First-principles data

[r2SCAN+rVV10] amorphous Si3N4 surface terminated with 4.3 NH2 and 4.3 NH per nm², etch step (*N)3Si(OH) + H2O(g) + H2O(g) → (*N)2Si(OH)2 + *NH + H2O(g) (H2O breaking the Si-N back bond, with a second H2O as the proton's relay), at the silicon atom that originally has one 1.65 Å Si-O bond and 1.73, 1.78 and 1.79 Å Si-N bonds, losing the 1.78 Å bond, 1.16 nm² per cell (remark: one patch of a glass that a learned potential made; one site of one small amorphous model; the surface is metastable, as it has a lower form): Hirshfeld charge of the reacting Si in the TS = 0.49 e